First-principles data

| crystal | symmetry | system | method | remark | result |
|---|---|---|---|---|---|
| InSe2 | C2/m | sheet, 3 layers | HLE16 | - | E_vac − E_CBM 6.28 eV |
| hexagonal Zr2PtPdGa2 | P-6m2 | - | HSE06 | - | density of states within about 0.4 eV of the Fermi energy 0.519 states/eV per atom |
| tetragonal Sc2FeAl4Ge2(001) slab | I4/mmm | 9.4 Å thick | r2SCAN | doubtful | density of states within about 0.2 eV of the Fermi energy 0.233 states/eV per atom |
| BaIr4Ge6 | I-42m | (001) surface, 4.5 Å film | r2SCAN | - | workfunction 4.85 eV |
| hexagonal La2Ni2SbP | P-6m2 | Pt_Ni defect (next to 3 Sb), substitution level 1/8 | PBEsol | - | density of states within about 0.4 eV of the Fermi energy 0.569 states/eV per atom |
| monoclinic Hg5S3Se2 | C2 | - | PET-OMat-S (machine-learned potential) | - | volume per atom 28.5 Å^3/atom |
| orthorhombic Sr2Au3Ga4Bi | C222 | Cd_Au defect (5-fold site), substitution level 1/9 | r²SCAN+SOC | - | density of states within about 0.4 eV of the Fermi energy 0.353 states/eV per atom |
| tetragonal Ti3CoPd2(101) slab | P4/mmm | 10.8 Å thick | SOGGA | - | magnetic moment 0.00 Bohr magnetons per atom |
| cubic AgInBi | F-43m | Ag_In^0 defect, 24-atom cell, chemical potentials of the pure elements | PBEsol | doubtful | defect formation enthalpy ΔH_f 0.30 eV |
| orthorhombic IrCuIn4 | Fmmm | V_In^0 defect, 24-atom cell, chemical potentials of the pure elements | HSE06 | doubtful: it includes the strain energy of another functional's geometry | defect formation enthalpy ΔH_f 0.95 eV |
| NiCu3 | I4/mmm | (100) surface, 3.6 Å film | HSE06 | doubtful: it includes the strain energy of another functional's geometry | surface energy 1.64 J/m^2 |
| CrCo2 | Cmcm | (001) surface, 9.8 Å film | PBEsol+DMFT | - | largest long-lived d-shell local moment in the paramagnetic state 2.256 μB; largest instantaneous d-electron local moment 3.019 μB; quasiparticle mass enhancement 1/Z 2.175 |